* Zn₃Ca₂Si(010) surface [#69], terminated by half a layer of CaZn₂, with CaZnSi beneath: DFT (r2SCAN) workfunction 3.34 eV
* ZrS₃(170) surface [#63], S-terminated, with S, Zr, S, S, S, S, Zr, S and Zr beneath: r2SCAN+rVV10 surface formation energy 0.32 J/m²
* InPdAu₂(100) surface [#123], AuIn-terminated, with AuPd beneath: DFT (r2SCAN) workfunction 4.47 eV
* PdNi₂Fe₃(001) surface [#65], Ni₂Pd-terminated, with 3 Fe beneath and, on the other side, terminated by 3 Fe, with Ni₂Pd beneath: DFT (r2SCAN) surface energy γ̄ (mean of top and bottom surfaces) 2.35 J/m², mean tensile surface stress τ (in-plane average) 2.0 N/m